HSE06 ΔSCF on r2SCAN+rVV10 geometries gives a surface Hf atom (bonded to 6 O and H; 0.8 Å below the adsorbate-free surface's top heavy atom; one of 2 alike) beside reacted trisilylamine (split into SiH3 (on O) and H6NSi2 (on Hf)) on clean m-HfO2(-111) (surface coverage 0.76 nm⁻²) (remark: its lab check passed, but had no case like this; its calibration, in a metal, may not carry over; other products may be lower; less sure for a transition metal in a compound) a core-level Hf 4f7/2 binding energy (from the vacuum level of the adsorbate-free surface, calibrated to one measured line) of 21.40 eV.
r2SCAN+rVV10 gives the etch step CH3F(g) → CH3 (on 1 O) + F (on 1 W) (CH3F breaking its C-F bond) on clean m-WO3(001) (1.08 nm² surface cell) a F-C distance at the transition state (a bond that the reaction breaks) of 2.01 Å and a lower bound on the transition state's imaginary frequency of 597 cm-1.
rev-vdW-DF2//r2SCAN+rVV10 gives the removal of one surface atom as MgF2(g) on hydroxylated MgO(111) with 13.1 bridging OH/nm², plus 4.4 adsorbed HF/nm² (0.92 nm² surface cell) (remark: not checked against measurements; a rebuilt layer, which a real surface needn't reach; an upper bound) a removal energy (at the easiest site found, with any ligands taken from the surface) of 6.98 eV.
rev-vdW-DF2 gives the breakup of surface-bound COOH into an adsorbed CO2 fragment and one hydrogen adatom on the scandium/silicon-terminated (010) face of ScSi (c the shortest axis, b the longest) (remark: this method missed its lab check; the program warned about an electronic state) an activation barrier from the adsorbed reactant of 0.88 eV.
r²SCAN predicts that interstitial N in Pd2Si [P-62m] (most stable site, N next to 2 Si) has a vibrational energy ħω of N in the fixed host (lowest of three modes) of 23 meV, a vibrational energy ħω of N in the fixed host (middle of three modes) of 23 meV and a vibrational energy ħω of N in the fixed host (highest of three modes) of 90 meV.
PBEsol + a Boltzmann size-effect model predicts that rock-salt NbC [Fm-3m] (averaged over orientations, single crystal with fully diffuse surfaces) (remark: not checked against measurements; its bulk resistivity comes from a calculation that missed its lab check) has a thin-film resistivity at 295 K (5 nm thick) of 24.9 μΩ cm, a thin-film resistivity at 295 K (10 nm thick) of 21.2 μΩ cm, a thin-film resistivity at 295 K (20 nm thick) of 19.4 μΩ cm and a thin-film resistivity at 295 K (50 nm thick) of 18.5 μΩ cm.
B3LYP-D4/C-PCM with 12 explicit outer waters gives the aqueous species Zn(C2H3N)(H2O)5²⁺ (octahedral, singlet, ligand bound by 1 N; ligand, in any protonation state: acetonitrile) a mean bond length from Zn to the ligand's N of 2.144 Å, a mean bond length from Zn to water of 2.143 Å, a number of hydrogen bonds donated to the outer waters of 10 and a number of hydrogen bonds accepted from the outer waters of 4.
vdW-DF2 gives SiMe3Cl adsorbed on bare W(110) (coverage 0.88 per nm², intact) (remark: the same calculation in r2SCAN+rVV10 missed its lab check; at best metastable, as a reacted form is lower in r2SCAN+rVV10) an adsorption energy (negative if bound) of -0.44 eV.
transition-state theory on ωB97M-V//r2SCAN+rVV10 gives H2 adsorbed on β-Si3N4(0001) with 6.0 OH and 6.0 NH per nm², carrying the product of Mo(CO)6 → Mo(CO)5* + CO (surface cell area 1.50 nm², p = 10 Pa) (remark: not checked against measurements; the slab has a lower form) a log10 of the equilibrium fractional coverage by the intact molecule, ignoring reactions (250 °C) of -7.8.
ωB97M-V/SMD//B3LYP-D4 with no outer waters predicts that the aqueous conversion of [Fe(H3SiO4)(H2O)5]⁺ (octahedral, quintet, ligand bound by 1 O, protonated at O ×3) to [Fe(H3SiO4)(H2O)4]⁺ (trigonal bipyramidal, quintet, ligand bound by 1 O, protonated at O ×3) (balanced by liquid water; ligand, in any protonation state: silicate) (remark: not checked against measurements) has a standard Gibbs energy change at 25 °C of 4.9 kJ/mol.
r2SCAN ΔSCF on r2SCAN+rVV10 geometries gives a surface Al atom (bonded to 3 N, and to Cl of the adsorbate; 0.1 Å above the adsorbate-free surface's top heavy atom) beside reacted SiMe3Cl (split into C3H9Si (on Al and N) and Cl (on Al)) on bare, unpassivated (10-10) AlN (surface coverage 1.08 nm⁻²) (remark: its lab check passed, but had no case like this; its calibration, in a metal, may not carry over; other products may be lower) a core-level Al 2p3/2 binding energy (from the vacuum level of the adsorbate-free surface, calibrated to one measured line) of 78.60 eV.
PBEsol on r2SCAN+rVV10 geometries predicts that perovskite-type SrHfO3 in which magnesium replaces 1 of the strontium atoms in 8 formula units (stress-free, space group Pm, pseudocubic axes a ≤ b ≤ c) (remark: not checked against measurements) has a mean Born effective charge of Sr along a of 2.49 e, a mean Born effective charge of Sr along b of 2.51 e, a mean Born effective charge of Sr along c of 2.48 e, a mean Born effective charge of Mg along a of 2.25 e, a mean Born effective charge of Mg along b of 1.99 e and a mean Born effective charge of Mg along c of 2.19 e.
r2SCAN + a Boltzmann size-effect model gives ReAl6 [#63] ((010) surface orientation, in-plane transport direction orthogonal to [100], no grain boundaries, purely diffuse surface scattering) (remark: not checked against measurements; its bulk resistivity comes from a calculation that missed its lab check) a thin-film resistivity at 295 K (5 nm thick) of 69.7 μΩ cm, a thin-film resistivity at 295 K (10 nm thick) of 55.6 μΩ cm and a thin-film resistivity at 295 K (20 nm thick) of 48.3 μΩ cm.
PBE0-D3(BJ)//ωB97X-D3(BJ) gives gaseous MnI(CO)5⁺ (doublet, cation of: pentacarbonyliodomanganese) an electronic energy of the sextet relative to the doublet of 0.77 eV.
transition-state theory on optB88-vdW//r2SCAN+rVV10 (no better than guessing on published processes) gives the initial uptake of HfCl4 after the inhibitor tris(dimethylamino)(methyl)silane (100 Pa; a layer with a one-molecule gap in each cell wherever it stays) on adsorbate-free W(110) against non-crystalline Si3N4 with 4.3 NH2 and 4.3 NH per square nanometre (P_prec = 10 Pa) (remark: r2SCAN+rVV10 missed its lab check on sticking probabilities; first steps on ideal surfaces, not a film's selectivity; one patch of a glass that a learned potential made; the slab has a lower form; this approach missed its lab check on selectivity; uptake on Si3N4 may be too high; uptake on W(110) may be too high) a log10 of the uptake rate on W(110) over that on Si3N4 (150 °C) of 0.0, a log10 of the uptake rate on W(110) over that on Si3N4 (250 °C) of 0.0 and a log10 of the uptake rate on W(110) over that on Si3N4 (350 °C) of 0.0.
GGA-PBEsol gives Al-doped SrTiO3 perovskite with 1 Al on Ti sites and 1 interstitial hydrogen per 8 f.u. (lowest-energy configuration found, zero stress, space group P1, pseudocubic axes with a ≤ b ≤ c) (remark: the same calculation in PBEsol on the r2SCAN+rVV10 structure missed its lab check) an optical permittivity along a of 5.77, an optical permittivity along b of 5.62 and an optical permittivity along c of 5.87.